Computed values

silicon diselenide (SiSe2) (space group #20) by MACE-MPA-0 (machine-learned potential) (remark: doubtful: it includes the strain energy of another functional's geometry) => formation energy -0.30 eV per atom; vs lab value: SiSe2 (phase not stated): formation enthalpy -177.6 kJ/mol (single crystal, 298.15 K, fluorine combustion calorimetry)